crystal & system & theory & remark & result \\
\hline
reaction Ti(CH3CH(CH3)O)3(NH)* → Ti(CH3CH(CH3)O)2(NH)* + CH3CH(CH3)O* on N/Ti-terminated TiN(100) & - & RPBE//rev-vdW-DF2 & - & activation energy (Ea) relative to the adsorbed reactant state 1.28 eV \\
hydroxylated m-HfO2(-111) with 2.3 terminal and 2.3 bridging OH groups per nm² & band of the O-H stretch of weakly hydrogen-bonded OH bonded to Hf (the higher in wavenumber of 2 such; one mode per cell) at the reacting site after the step O-H* + HfI4 → O-HfI3* + HI, 1.3 nm² cell & rev-vdW-DF2 & not checked against measurements; the product may have lower forms & out-of-plane IR intensity per cell 17 km/mol \\
clean GaN(10-10) & reaction NH3(g) → NH2* + H* (dissociative adsorption; NH2 goes to the Al atom and H to the N atom) at two bonded surface atoms (bare Al and bare N), 1.32 nm² cell & rev-vdW-DF2//r2SCAN+rVV10 & r2SCAN+rVV10 missed its lab check on barriers; a state may be no true minimum & Ea,rev 1.05 eV \\
process OsF2(g) + e⁻ → OsF(g) + F⁺(g) + 2e⁻ & - & r2SCAN-D4//ωB97X-D3(BJ) & not checked against measurements; includes a large, rough spin-orbit shift & thermochemical threshold at 0 K 22.78 eV \\
interstitial F in amorphous Ga-Zn-O with an Ga/Zn atomic ratio of 2/1 & charge -1, as a fluoride ion, with F bonded to Ga at 1.83 Å, Zn at 2.28 Å & r²SCAN & a learned potential made the glass & highest harmonic vibrational frequency of the defect atoms (host fixed) 484 1/cm; net charge on that F (Bader partitioning) -0.78 e \\
gas-phase ion-pair formation e⁻ + InH2(NEtMe) → InH(NEtMe)⁺ + H⁻ + e⁻ & - & CCSD(T)//ωB97X-D3(BJ) & not checked against measurements & thermochemical threshold at 0 K 8.57 eV \\
gaseous Ti(OiPr)⁻ & triplet, anion of: isopropoxotitanium & ωB97X-D3(BJ) & - & zero-point vibrational energy (ZPVE) 2.643 eV \\
a-GaZnO (Ga:Zn = 1:5) & Zn atom (bonded to 4 O at 1.88 to 2.09 Å), defect-free, quenched sample 1 & r²SCAN & such values missed their lab check; a learned potential made the glass & C_Q (e²qQ/h) of ⁶⁷Zn -24.6 MHz; EFG asymmetry parameter η 0.29 \\